Calculated properties

Co8GaHf3 [R3m] / DFT (r2SCAN) / C11 270 GPa / C12 144 GPa / C13 119 GPa / C33 293 GPa / C44 48.0 GPa / C14 -19.9 GPa
AuGaSrZn2 [I4mm] / DFT (r2SCAN) / C11 112 GPa / C12 26.9 GPa / C13 61.5 GPa / C33 91.4 GPa / C44 28.9 GPa / C66 16.0 GPa
AlCaGa [C2/m] / DFT (r2SCAN) / C44 46.2 GPa / C55 30.6 GPa / C66 44.2 GPa / C15 2.2 GPa / C25 13.0 GPa / C35 -9.3 GPa
ordered SrMg0.5Zn0.5 [P4/mmm] / DFT (r2SCAN) / C11 45.8 GPa / C12 5.4 GPa / C13 16.6 GPa / C33 36.1 GPa / C44 20.6 GPa / C66 8.8 GPa
GePt5 [C2/m] / DFT (r2SCAN) / C46 -19.0 GPa
strontium yttrium niobate [C2/m] / DFT (r2SCAN) / C46 -6.3 GPa
Bi4Cs6O9 [P-1] / DFT (r2SCAN) / C45 -0.2 GPa / C46 -0.1 GPa / C56 -1.1 GPa
ScSbSe3 [P21/m] / r²SCAN+rVV10 / C46 0.0 GPa